Compound	Space group	System	Theory	Volume [Å³/atom]
CsAu₂F₇	C2/c	-	DFT-r2SCAN	19
RbTi₂OTe₂	P4/mmm	no spin	r2SCAN+rVV10	24